compound	symmetry	method	calculated direct band gap [eV]	experiment
LaCuOS	P4/nmm	HSE06	2.932	optical gap 3.1 eV (reflectivity)